DFT (r2SCAN) gives an O atom (bonded to 2 In and 1 Ga; 3.09 Å from the defect) at interstitial H (charge +1; as a hydroxyl; nearest metals Ga at 2.3 Å, In at 2.8 Å, In at 2.9 Å, In at 3.2 Å and In at 3.3 Å) in underdense amorphous InGaZnO4 of density 5.53 g/cm³ (remark: such values missed their lab check; a learned potential made the glass; the sign means little, as η is near 1) a C_Q(¹⁷O) of 4.59 MHz and an electric-field-gradient (EFG) asymmetry η of 0.91.
HSE06 on r2SCAN geometries predicts that an O atom (bonded to 2 In and 1 Ga at 1.87 to 2.13 Å) in amorphous InGaZnO_x (In/Ga/Zn molar ratio 2/1/1) (defect-free, melt-quenched sample 1) (remark: such values missed their lab check; a learned potential made the glass) has a C_Q(¹⁷O) of 2.34 MHz.
LAK on r2SCAN geometries gives an O atom (bonded to 2 In and 1 Ga; 2.90 Å from the defect) at an O vacancy (charge 0; the missing O was bonded to 2 In and 1 Ga; nearest metals Ga at 1.6 Å, In at 2.2 Å, In at 2.6 Å, Ga at 3.0 Å and In at 3.6 Å) in amorphous In-Ga oxide (In:Ga = 3:1) (remark: such values missed their lab check; a learned potential made the glass) a C_Q(¹⁷O) of 3.39 MHz.
LAK on r2SCAN geometries gives an O atom (bonded to 3 In and 1 Zn; 3.23 Å from the defect) at interstitial H (charge -1; as a hydroxyl; nearest metals In at 2.6 Å, In at 2.7 Å, In at 2.7 Å, Zn at 2.8 Å and Ga at 2.9 Å) in amorphous InGaZnO_x (In/Ga/Zn molar ratio 5/1/6) (remark: such values missed their lab check; a learned potential made the glass; metals trap two of the electrons, and in HSE06 such forms are almost never as stable as charge +1; includes a lasting rearrangement of the glass) a C_Q(¹⁷O) of -2.33 MHz.